formula	space group	theory	remark	top optical phonon [cm-1]
triclinic P8Se11O	P1, triclinic	MACE-MPA-0+D3(BJ) (machine-learned potential)	without LO-TO splitting	559
Ti4W5	P-3m1	DFT (PBEsol)	without LO-TO splitting	251
Ba4Sn3O10	I4/mmm	SevenNet-0 (machine-learned potential)	without LO-TO splitting	615
monoclinic Sr2HgPBi	P2_1/m, monoclinic	DFT (PBEsol)	without LO-TO splitting	318
monoclinic K4HClBr2	P2/m, monoclinic	DFT (PBEsol)	without LO-TO splitting	467
TaW5Mo4	P4/mmm	EAM (force field)	without LO-TO splitting	239
triclinic C18H10Cl2	P-1, triclinic	rVV10	without LO-TO splitting	3123
tetragonal NiBa2As2	I4/mmm, tetragonal	PET-OMat-S (machine-learned potential)	without LO-TO splitting	357
cubic AgBC4As4	P-43m, cubic	DFT (PBEsol)	without LO-TO splitting	1331
monoclinic La4SbAs2Te	P2/m, monoclinic	HSE06 hybrid DFT	without LO-TO splitting	166
CsRbCa2Sb2	P4mm	PET-OMat-S (machine-learned potential)	without LO-TO splitting	185
orthorhombic Ni4ZrHf2Ge2Si2	Immm, orthorhombic	PET-OMat-S (machine-learned potential)	without LO-TO splitting	390